Simulation summary

At the mBJ level, Hf2ZrSnS8 in I-42m, No. 121 shows a hole effective mass m_h* harmonically averaged over directions of 0.777 mₑ.
At the PBEsol level, Sc2AlN3 in P-3m1, No. 164 (uniaxial [1-100] strain of +3%) shows a mean transverse strain ε_trans of -0.584 %.
At the PET-OMat-S (machine-learned potential) level, RuNi3Si8 in Cmmm, No. 65 shows a K_0 of 158 GPa.
At the PBE level, cubic PbZrO3 in Pm-3m shows an average nearest-neighbor distance of 2.266 Å, an a of 4.185 Å and a ⟨d⟩ from the Zr site to its 6 NNs of 2.093 Å. In experiments on PbZrO3 (Pm-3m), a = 4.16 Å (cubic perovskite, paraelectric, 523 K).
According to PBEsol, ordered Al0.5Ga1.5O3 in R3, No. 146 (biaxial ε_∥ = -0.8%, (10-10) plane) has a cell volume per atom of 9.3 Å3/atom.
According to GW (G₀W₀@PBE), HfPtS4 in P2/m, No. 10 (biaxial ε_∥ = -0.75%, (100) plane) has a calculated lowest direct band-gap energy E_dir of 1.479 eV.
At the GFN1-xTB (tight binding) level, ordered Sn0.625Si0.375 in P3m1, No. 156 (biaxial ε_∥ = +1.5%, (0001) plane) shows an E(ε) − E(0) of 3.571 meV atom⁻¹ and a mean biaxial stress (tension positive) of 1.309 GPa.
At the vdW-DF2 level, MnCd3 in P4/mmm, No. 123 shows a density of electronic states g(E) within roughly 0.4 eV on either side of the Fermi level of 0.527 states/eV per atom and a largest atomic spin magnetic moment of 3.859 μ_B.
At the PBEsol level, VCuI2F in P2/m, No. 10 (in the VCuBr2F lattice) shows a total magnetic moment per atom of 0.00 μ_B/atom.
At the PBEsol level, AuScSe2 in P3m1, No. 156 shows a theoretical density of 6.758 g/cm3, an average nearest-neighbor distance of 2.587 Å, an a of 4.271 Å, a unit cell dimension c of 6.218 Å and a ⟨d⟩ from the Sc site to its 4 NNs of 2.622 Å.
According to PBE+D3(BJ), ordered WS1.75Te0.25 in P3m1, No. 156 (uniaxial [11-20] strain of -3%) has a hole effective mass m_h* harmonically averaged over directions of 0.629 mₑ, an E(ε) − E(0) of 13.03 meV atom⁻¹ and a uniaxial normal stress (compression negative) of -7.843 GPa.
According to rev-vdW-DF2, ScGe2SbS5 in P3m1, No. 156 (biaxial ε_∥ = +1%, (0001) plane) has a conduction-band effective mass of 0.44 mₑ.
According to PBE+D3(BJ), MoNb3S4Se4 in P3m1 has a theoretical density of 5.777 g/cm3, an average nearest-neighbor distance of 2.503 Å, an a of 3.321 Å, a unit cell dimension c of 24.64 Å and a ⟨d⟩ from the Mo site to its 6 NNs of 2.487 Å.
At the PBE+D3(BJ) level, ordered In0.5Ga0.5S in R3m, No. 160 (in the InGaSe2 lattice) shows an average nearest-neighbor distance of 2.494 Å and a ⟨d⟩ from the S site to its 3 NNs of 2.494 Å.
According to SevenNet-l3i5 (machine-learned potential), Cs2CaSnBr6 in P4/mmm, No. 123 (at 0.5 GPa) has a cell volume per atom of 38.9 Å3/atom.
At the PBEsol level, TiMoNb3Ru5 in Pm, No. 6 (uniaxial [100] strain of +3%) shows a calculated VBM–CBM gap of 0.00 eV.